orthorhombic Ga6P4SbAs (C222), at the lattice parameters of In6P4SbAs by r²SCAN → mean distance to the nearest neighbour 2.597 Å, mean distance from the Ga site to its 4 nearest neighbours 2.620 Å
trigonal ordered Sn0.5Si0.375Ge0.125 (P3m1), +1.5% biaxial (0001) strain at constant perpendicular cell length by HSE → mean distance to the nearest neighbour 2.511 Å, shortest distance from Sn to its first shell of neighbours 2.635 Å, longest distance from Sn to its first shell of neighbours 2.858 Å
Heusler NbCo2Al (Fm-3m), -1.5% uniaxial strain along [001], other dimensions held by GGA-PBEsol → mean distance to the nearest neighbour 2.539 Å, shortest distance from Al to its first shell of neighbours 2.539 Å, longest distance from Al to its first shell of neighbours 2.539 Å
monoclinic Ba2Pd2Ag (C2/c), at the lattice parameters of Sr2Pd2Ag by GGA-PBEsol → mean distance to the nearest neighbour 2.869 Å, mean distance from the Ba site to its 15 nearest neighbours 3.438 Å